AuGaSSe, sheet, on the lattice of InGaSSe by PBEsol+D3(BJ) (remark: doubtful) => work function φ 5.13 eV
WReO₆, 2D slab by r2SCAN meta-GGA (remark: doubtful) => work function φ 5.63 eV
CoNbS₄, 2D slab by DFT (PBE) => work function φ 5.26 eV
GeSSe, 2D slab by DFT-LDA => work function φ 5.78 eV
NiTe, 2D slab, ε_biax = +1.2% in plane by DFT (PBE) => work function φ 4.43 eV
TiSnS₂Se₂, 2D slab, constrained to the HfSnS₂Se₂ lattice by DFT-LDA => work function φ 6.29 eV
ZrTe₅, 2D slab by DFT (PBEsol) (remark: doubtful) => work function φ 4.39 eV
HfWSe₄, 2D slab by DFT (PBEsol) => work function φ 4.85 eV
InSbTe₃, 2D slab by DFT (PBE) => work function φ 5.02 eV
NbMoSe₄, 2D slab, ε_biax = +0.8% in plane by DFT (PBE) => work function φ 5.48 eV
C, 2D slab, uniaxial strain of +1% in the sheet plane, transverse to the shortest primitive vector, no Poisson relaxation by HSE06 hybrid DFT (remark: doubtful) => work function φ 4.35 eV
Au2Se2Te, sheet by DFT (PBE) (remark: doubtful) => work function φ 4.78 eV
ZrSnSe₄, 2D slab by DFT-LDA => work function φ 6.02 eV
SbI₂, 2D slab by DFT-LDA => work function φ 4.79 eV
NbSe2, sheet by r2SCAN meta-GGA => work function φ 5.69 eV
W₂Mo₂STe₇, 2D slab, ε_biax = +0.75% in plane by PBE+D3(BJ) (remark: doubtful) => work function φ 4.43 eV
NbMoS₄, 2D slab, uniaxial strain ε_yy = +0.75%, y in-plane and ⊥ shortest lattice vector by r2SCAN meta-GGA => work function φ 6.17 eV
WNbTe4, sheet by DFT (PBEsol) => work function φ 4.80 eV
GeBiSbS₄, 2D slab, uniaxial strain of +4% in the sheet plane, transverse to the shortest primitive vector, no Poisson relaxation by DFT-LDA (remark: doubtful) => work function φ 6.37 eV
TiMoSeTe3, sheet by HSE06 hybrid DFT (remark: doubtful: this k-mesh is coarse for a metal) => work function φ 5.11 eV
VSSe, 2D slab by DFT (PBE) (remark: doubtful) => work function φ 4.92 eV
Nb₂WMoS₆Se₂, 2D slab, ε_biax = +1.5% in plane by MS2 => work function φ 6.05 eV
ordered NbSe₁.₅Te₀.₅, 2D slab, ε_biax = +2% in plane by DFT (PBE) (remark: doubtful) => work function φ 5.46 eV
FeI₂, 2D slab, ε_biax = -1.2% in plane by DFT (PBE) => work function φ 4.92 eV
Cu₃GeSe₄, 2D slab, constrained to the Sn₃GeSe₄ lattice by DFT (PBE) (remark: doubtful) => work function φ 5.55 eV
VSn2S6, sheet, +2% biaxial strain in its plane by r2SCAN meta-GGA => work function φ 6.37 eV
HfNbSeSTe₂, 2D slab by DFT-LDA => work function φ 4.97 eV
TiS2, sheet, on the lattice of VS2 by HSE06 hybrid DFT (remark: doubtful: this k-mesh is coarse for a metal) => work function φ 5.62 eV
FeBi2Se4, sheet, +1.5% biaxial strain in its plane by HSE06 hybrid DFT (remark: doubtful: this k-mesh is coarse for a metal) => work function φ 4.96 eV
TaSe₂, 2D slab by r2SCAN meta-GGA => work function φ 4.73 eV
CoNiO₄, 2D slab, uniaxial ε = +1% along the shortest lattice translation by DFT (PBEsol) => work function φ 7.61 eV
SnWS3Se, sheet by DFT (PBEsol) (remark: doubtful) => work function φ 5.50 eV